{"compound": "Cr10BSi6", "space_group": "P-31m", "method": "PBE", "calculated gap between filled and empty bands at the mesh's k-points, which can be wider than the band gap (0 if under 0.1 eV) [eV]": 0.00}